First-principles data

| formula | symmetry | system | theory | largest spin moment on one atom [μB] |
|---|---|---|---|---|
| TiMnIrGe | F-43m, cubic | (110) surface plane, 8.4-Å-thick slab | HISS | 4.276 |